crystal; system; theory; remark; result
SiH2Br2* → SiHBr2* + H* on Mo(110); -; RPBE//rev-vdW-DF2; "it probably has a faster way to split; the saddle is mainly another motion than the bond's breaking; further bonds break past the saddle"; "forward activation barrier from the adsorbed reactant 0.19 eV; transition-state level on the energy profile, with the gas-phase reactant as zero -1.46 eV"
SiH2Cl* → SiHCl* + H* on Ni(111); -; optB88-vdW//rev-vdW-DF2; the same calculation in rev-vdW-DF2 missed its lab check; forward activation barrier from the adsorbed reactant 0.11 eV
CH2C(C)CH* → CH2CC* + CH* on Ru(10-11); -; r2SCAN+rVV10//rev-vdW-DF2; the same calculation in rev-vdW-DF2 missed its lab check; forward activation barrier from the adsorbed reactant 0.67 eV
the reaction CHOH* → HCO* + H* on Ir(111); -; RPBE//rev-vdW-DF2; -; forward activation barrier from the adsorbed reactant 0.45 eV
the reaction Ir(acac)3* → Ir(acac)2* + acac* on Si-terminated IrSi(011) (axes b < a < c); acac: acetylacetonate; optB88-vdW//rev-vdW-DF2; "the same calculation in rev-vdW-DF2 missed its lab check; DFT didn't follow the whole path"; "forward activation barrier from the adsorbed reactant 1.26 eV; transition-state level on the energy profile, with the gas-phase reactant as zero -0.85 eV"
surface reaction AlBrI* → AlBr* + I* on the Al-terminated γ-TiAl(110) surface; -; optB88-vdW//rev-vdW-DF2; the same calculation in rev-vdW-DF2 missed its lab check; forward activation barrier from the adsorbed reactant 0.22 eV
the reaction RuF4* → RuF3* + F* on Al-terminated RuAl(100); -; RPBE//rev-vdW-DF2; further bonds break past the saddle; forward activation barrier from the adsorbed reactant 0.47 eV
CCC* → C2* + C* on the Al-terminated θ-CuAl2 (001) surface; -; rev-vdW-DF2; "this method missed its lab check; the surface itself rearranges; a much lower path may exist"; forward activation barrier from the adsorbed reactant 1.35 eV
HCN* dissociation to CN* + H* over ε-TaN(10-11) with N termination; -; optB88-vdW//rev-vdW-DF2; the same calculation in rev-vdW-DF2 missed its lab check; "forward activation barrier from the adsorbed reactant 1.03 eV; transition-state level on the energy profile, with the gas-phase reactant as zero -2.21 eV"
elementary step SiClF3* → SiF3* + Cl* over the silicon-terminated (021) facet of C49-phase TiSi2 (axis convention a < c < b); -; RPBE//rev-vdW-DF2; "the saddle is mainly another motion than the bond's breaking; the reactant is unbound in this method, so this means little"; forward activation barrier from the adsorbed reactant 0.77 eV
loss of one I atom from adsorbed SiF2I to the surface, forming SiF2* and I*, on Si-terminated TaSi2(10-12); -; optB88-vdW//rev-vdW-DF2; the same calculation in rev-vdW-DF2 missed its lab check; forward activation barrier from the adsorbed reactant 0.15 eV
CH2C(CH)NH2* dissociation to CH2C(C)NH2* and H* on the Mo/N termination of β-Mo2N(001); -; rev-vdW-DF2; "this method missed its lab check; the program warned about an electronic state"; forward activation barrier from the adsorbed reactant 0.32 eV